| Formula | Space group | Case | Functional | Remark | Result |
|---|---|---|---|---|---|
| (-111)-oriented monoclinic HfO2 after surface hydroxylation (2.3 × 10¹⁴ terminal and 2.3 × 10¹⁴ bridging OH groups/cm²) | - | O atom (in C8H11O2Si; bonded to C and Si, and to Hf of the surface; one of 2 alike) of the adsorbed product of the step O-H* + SiPh(OMe)3 → O-SiPh(OMe)2* + MeOH, surface coverage 0.76 nm⁻² | PBEsol ΔSCF on r2SCAN+rVV10 geometries | not checked against measurements; the product may have lower forms | core-level O 1s binding-energy shift (relative to O bonded to C and Si in gaseous SiPh(OMe)3) -0.74 eV |
| a-InGaZnO4 cooled at a rate of 3 × 10¹² K/s | - | O atom (neighbours Zn at 2.06 Å (which has 4 O), In at 2.11 Å (6 O), In at 2.23 Å (6 O), In at 2.29 Å (6 O)), pristine structure from quench run 8 | LAK ΔSCF on r2SCAN geometries | not checked against measurements; a learned potential made the glass | O 1s core-level binding energy shift relative to the O average in the defect-free film -0.44 eV |
| Si(001) with an overlayer of SiO2 (model 2) | - | O atom (bonded to 2 Si at 1.61 to 1.63 Å with an angle of 140°; 1.9 Å from the defect's centre; 0.3 Å into the amorphous SiO2 from the interface) at an O vacancy with added H (charge +1; 1.3 Å into the Si from the interface) in a stack | r2SCAN ΔSCF on HSE06 geometries | atoms' shifts narrowly missed their lab check; one small model of the interface | defect-induced shift in the O 1s binding energy of the same atom 0.68 eV |
| amorphous SiO2 with 4.1 OH per nm² | - | O atom (in C2F3O2; bonded to C, and to Si of the surface) of the adsorbed product of the step OH* + CF3COOH → O2CCF3* + H2O, coverage 0.69 per nm² | r2SCAN ΔSCF on r2SCAN+rVV10 geometries | not checked against measurements; one small patch, and a learned potential made the glass; the surface is metastable, as it has a lower form; the product may have lower forms | O 1s CLS vs. C-bonded O in gas-phase CF3COOH 0.35 eV; initial-state part of BE(O 1s) − BE(1s of C-bonded O in CF3COOH gas) 1.40 eV; screening term in ΔE_B(O 1s) relative to C-bound O in CF3COOH(g) -1.05 eV |
| amorphous In-Zn oxide (In:Zn = 5:1) | - | O atom (of those within 4 Å) whose 1s level changes most at interstitial H (charge -1) | HSE06 ΔSCF on r2SCAN geometries | not checked against measurements; a learned potential made the glass; without the cell's charged background, about 0.2 eV higher per unit of positive charge; some sites include a lasting rearrangement of the glass; most sites probably have a lower form | mean O 1s binding energy of 8 sites minus that of all O atoms in the defect-free film -0.26 eV; shift in O 1s core-electron binding energy (ΔCEBE) from the O average of the film without defects, minimum of 8 sites -0.65 eV; ΔBE(O 1s) relative to the O mean in the defect-free film (max of 8 sites) 0.16 eV; ΔE_B(O 1s) relative to the O average in the defect-free film (mean of the 3 sites coordinated to 3 In) -0.50 eV; average O 1s binding energy of the 3 sites bonded to 3 In and 1 Zn minus the average for O in the defect-free film -0.23 eV |
| SiO2/Al0.25Ga0.75N structure with polar interfaces | - | O atom (bonded to 2 Si at 1.62 to 1.63 Å with an angle of 127°; 6.1 Å into the amorphous SiO2 from the interface at the N face (000-1) of Al0.25Ga0.75N) in a stack | r2SCAN ΔSCF on HSE06 geometries | atoms' shifts narrowly missed their lab check; one small model of the interface | ΔE_B(O 1s) referenced to the average line position inside the a-SiO2 layer -0.09 eV |
| amorphous In-Ga-O with In:Ga = 1:1 | - | O atom (neighbours Ga at 1.87 Å (which has 4 O), Ga at 1.88 Å (4 O), Ga at 1.91 Å (3 O); 3.16 Å from the defect) at an O vacancy (charge 0; the missing O was bonded to 2 In and 1 Ga; nearest metals Ga at 1.5 Å, In at 1.7 Å, In at 2.7 Å, Ga at 3.1 Å and Ga at 3.2 Å) | LAK ΔSCF on r2SCAN geometries | not checked against measurements; a learned potential made the glass | O 1s core-level binding energy shift relative to the O average in the defect-free film 0.59 eV |
| silicon (100) surface in the 2×1 reconstruction with one hydrogen atom bonded to each dimer atom | - | O atom (in C5H3F6O2; bonded to C, and to Si of the surface; accepting an H bond from O) of reacted hexafluoroacetylacetone (enol) (turned into C5H3F6O2 (with H from the slab, on Si)), surface coverage 0.85 nm⁻² | HSE06 ΔSCF on r2SCAN+rVV10 geometries | not checked against measurements; other products may be lower | core-level O 1s binding-energy shift (relative to O bonded to C in gaseous Hhfac) -1.89 eV |
| HfO2/SiO2 on Si(001) | - | O atom (bonded to 2 Si at 1.65 to 1.66 Å with an angle of 137°; 2.4 Å from the defect's centre; 0.1 Å into the Si from the Si/SiO2 interface at the channel's upper face) at a Si dangling bond (backed by two Si and one O) with added Br (charge 0; 0.2 Å into the Si from the Si/SiO2 interface at the channel's upper face) in a stack | HSE06 ΔSCF | atoms' shifts narrowly missed their lab check; one small model of the interface | defect-induced shift in the O 1s binding energy of the same atom 0.18 eV |
| HfO2/SiO2 on Si0.75Ge0.25(001) strained to Si | - | O atom (bonded to 3 Hf at 1.95 to 2.23 Å; 0.1 Å into the amorphous SiO2 from the SiO2/HfO2 interface nearest the channel's lower face) in a stack | r2SCAN ΔSCF on HSE06 geometries | atoms' shifts narrowly missed their lab check; one small model of the interface; the alloy is an ordered stand-in; a final state kept from drawing electrons into an empty level | O 1s BE shift (vs. mean line inside the a-SiO2 on top of the channel) -1.11 eV |
| amorphous In-Ga-Zn oxide (In:Ga:Zn = 2:1:2) | - | O atom (neighbours Ga at 1.92 Å (which has 5 O), Ga at 2.05 Å (5 O), In at 2.40 Å (7 O), In at 2.44 Å (6 O)), defect-free, quenched sample 1 | LAK ΔSCF on r2SCAN geometries | not checked against measurements; a learned potential made the glass | O 1s core-level binding energy shift relative to the O average in the defect-free film -0.44 eV |
| SiO2/4H-SiC(11-20) stack | - | O atom (bonded to 2 Si at 1.63 to 1.64 Å with an angle of 125°; 2.8 Å from the defect's centre; 0.6 Å into the amorphous SiO2 from the interface) at a C dangling bond (backed by three Si) with added F (charge 0; 0.2 Å into the 4H-SiC from the interface) in a stack | PBEsol ΔSCF on HSE06 geometries | atoms' shifts narrowly missed their lab check; one small model of the interface | defect-induced shift in the O 1s binding energy of the same atom -0.18 eV; O 1s ΔBE, initial-state part (with defect minus without, same atom) -0.22 eV; contribution of final-state screening to the oxygen 1s XPS shift compared with the same atom without the defect 0.04 eV |
| m-HfO2(001) on a-SiO2 | - | O atom (bonded to 1 H at 0.96 Å and 2 Hf at 2.09 to 2.11 Å; bonded to the added H; 0.3 Å into the monoclinic HfO2 from the interface) at interstitial H (charge +1; 0.4 Å into the amorphous SiO2 from the interface) in a stack | PBEsol ΔSCF on HSE06 geometries | atoms' shifts narrowly missed their lab check; one small model of the interface | shift in the oxygen 1s binding energy from its average in the interior of the monoclinic HfO2 in the structure without the defect 1.83 eV; O 1s core-level shift in the initial-state approximation, referenced to the average over interior sites of defect-free m-HfO2 0.89 eV; final-state (screening) contribution to the O 1s binding-energy shift with respect to the mean peak position inside the monoclinic HfO2 without the defect 0.94 eV |
| amorphous In-Zn oxide (In:Zn = 2:1) | - | O atom (neighbours In at 2.14 Å (which has 6 O), In at 2.15 Å (4 O), In at 2.22 Å (6 O); 2.65 Å from the defect) at interstitial H (charge -1; as H on metal; nearest metals Zn at 1.7 Å, In at 1.8 Å, Zn at 3.0 Å, In at 3.2 Å and In at 3.3 Å) | HSE06 ΔSCF on r2SCAN geometries | not checked against measurements; a learned potential made the glass; usually not the lowest form at this charge; without the cell's charged background, about 0.2 eV higher per unit of positive charge | O 1s core-level binding energy shift relative to the O average in the defect-free film 0.03 eV |
| Al2O3/Si(001) | - | O atom (bonded to 1 Si at 1.68 Å and 2 Al at 1.84 to 2.10 Å; 1.8 Å from the defect's centre; 1.2 Å into the amorphous Al2O3 from the interface) at an O vacancy (charge 0; 0.2 Å into the amorphous Al2O3 from the interface) in a stack | r2SCAN ΔSCF on HSE06 geometries | atoms' shifts narrowly missed their lab check; one small model of the interface; includes a wider rearrangement of the stack | defect-induced shift in the O 1s binding energy of the same atom -0.50 eV |
| α-Al2O3 | - | defect pair of an O self-interstitial and a H interstitial, charge +1, atom: O with 1 O at 1.46 Å and 2 Al at 1.86 to 1.99 Å, part of the defect | r2SCAN ΔSCF | such values missed their lab check | O 1s core-level shift relative to the perfect crystal 2.60 eV; O 1s BE shift due to initial-state effects, relative to the perfect lattice 3.00 eV; final-state term of the O 1s CLS (referenced to the defect-free bulk) -0.40 eV |
| amorphous mixed oxide of indium, gallium and zinc in the atomic proportions 1:4:1 | - | O atom (neighbours Ga at 1.91 Å (which has 5 O), Ga at 1.98 Å (6 O), In at 2.13 Å (5 O); 2.95 Å from the defect) at an O vacancy holding one H (charge -1; as H on metal; the missing O was bonded to 3 Ga; nearest metals Ga at 1.8 Å, Ga at 2.2 Å, Ga at 2.4 Å, Ga at 2.8 Å and Zn at 3.2 Å) | LAK ΔSCF on r2SCAN geometries | not checked against measurements; a learned potential made the glass; it may ionize in a larger cell; metals trap two of the electrons, and in HSE06 such forms are almost never as stable as charge +1; without the cell's charged background, about 0.2 eV higher per unit of positive charge | O 1s core-level binding energy shift relative to the O average in the defect-free film -0.40 eV |
| TiN(001)/a-HfO2/TiN(001) stack with 5.2 extra O atoms per nm² | - | O atom (bonded to 5 Ti at 2.05 to 2.23 Å; 0.1 Å from the defect's centre; in the electrode's outer plane) at an N vacancy (in the electrode's outer plane) in a stack | PBEsol ΔSCF on r2SCAN geometries | atoms' shifts narrowly missed their lab check; one small model of the interface; the stack has a lower, rebuilt form; atoms move off their sites | defect-induced shift in the O 1s binding energy of the same atom 1.06 eV; O 1s ΔBE, initial-state part (with defect minus without, same atom) 1.23 eV; contribution of final-state screening to the oxygen 1s XPS shift compared with the same atom without the defect -0.17 eV |
| ordered Hf0.5Zr0.5O2 | Pc | defect pair of an O vacancy and N substituting for O, polar orthorhombic phase, Hf and Zr in alternate (001) planes, charge +3, on the O site with 2 Hf at 2.04 to 2.14 Å and 1 Zr at 2.17 Å and the O site with 2 Zr at 2.03 to 2.16 Å and 1 Hf at 2.13 Å, atom: O with 1 N at 1.51 Å, 1 Hf at 2.15 Å and 2 Zr at 2.18 to 2.23 Å, 1.5 Å from the defect | HSE06 ΔSCF on r2SCAN geometries | such values missed their lab check | ΔE_B(O 1s) relative to the same site in the perfect lattice 2.72 eV; O 1s XPS chemical shift vs. the mean of all oxygen sites in the defect-free crystal 2.49 eV |
| hydroxylated wurtzite ZnO(0001), with 5.6 bridging OH per nm² | - | surface O atom (bonded to 4 Zn; 1.7 Å below the surface's top heavy atom; one of 6 alike) | PBEsol ΔSCF on r2SCAN+rVV10 geometries | the slab has an unscreened polarization field; the slab's own field lowers the top's lines by roughly 0.2 eV against the substrate's | O 1s chemical shift referenced to the substrate's own O 1s line -0.02 eV |
| rock-salt MgO | - | O self-interstitial, charge -2, atom: O with 4 Mg at 1.83 Å and 4 O at 2.31 Å, part of the defect | PBEsol ΔSCF on r2SCAN geometries | such values missed their lab check | O 1s core-level shift relative to the perfect crystal -4.15 eV |
| Al2O3 on 4H-SiC(0001) | - | O atom (bonded to 1 Si at 1.67 Å and 2 Al at 1.93 to 2.08 Å; 0.8 Å into the amorphous Al2O3 from the interface at the Si face (0001) of 4H-SiC) in a stack | r2SCAN ΔSCF on HSE06 geometries | atoms' shifts narrowly missed their lab check; one small model of the interface | ΔE_B(O 1s) referenced to the average line position inside the a-Al2O3 layer -0.54 eV |
| amorphous In-Ga-O with In:Ga = 3:1 | - | O atom (of a hydroxyl; neighbours In at 2.25 Å (which has 6 O), Ga at 2.28 Å (5 O), In at 2.29 Å (4 O); H at 1.003 Å; 1.0 Å from the defect) at interstitial H (charge -1; as a hydroxyl; nearest metals In at 2.6 Å, In at 2.6 Å, In at 2.7 Å, Ga at 2.8 Å and Ga at 2.9 Å) | LAK ΔSCF on r2SCAN geometries | a learned potential made the glass; it may ionize in a larger cell; metals trap two of the electrons, and in HSE06 such forms are almost never as stable as charge +1; without the cell's charged background, about 0.2 eV higher per unit of positive charge | O 1s core-level binding energy shift relative to the O average in the defect-free film 0.90 eV |
| amorphous HfO2 on amorphous InGa3Zn2O8 | - | O atom (bonded to 1 N at 1.49 Å, 1 Ga at 1.91 Å and 1 Zn at 2.19 Å; bonded to the added N; 6.0 Å into the amorphous InGa3Zn2O8 from the interface) at an O vacancy with added N (charge +1; 6.7 Å into the amorphous InGa3Zn2O8 from the interface) in a stack | r2SCAN ΔSCF on HSE06 geometries | atoms' shifts narrowly missed their lab check; one small model of the interface; includes a wider rearrangement of the stack | defect-induced shift in the O 1s binding energy of the same atom 2.03 eV |